Calculated properties

LAK on r²SCAN geometries run on non-crystalline InGaZnO4 formed by cooling at 270 kelvin per picosecond, In atom (neighbours O at 2.02, 2.06, 2.12 and 2.13 Å; H at 2.06 Å; nearest metal Zn at 3.27 Å; 2.06 Å from the defect) at an O vacancy holding one H (charge 0; as H on metal; the missing O was bonded to 1 In, 1 Ga and 1 Zn; nearest metals Ga at 1.3 Å, Zn at 2.2 Å, In at 2.3 Å, In at 3.1 Å and Ga at 3.5 Å) (remark: not checked against measurements; a learned potential made the glass; it may ionize in a larger cell; the isotropic part lacks core polarization; this form is never the stable one in HSE06) finished: Fermi contact term for ¹¹⁵In = 252 MHz, smallest-magnitude principal value of the ¹¹⁵In hyperfine tensor = 236 MHz, intermediate-magnitude principal value of the ¹¹⁵In hyperfine tensor = 237 MHz, principal hyperfine parameter A_ii of ¹¹⁵In (largest in magnitude) = 283 MHz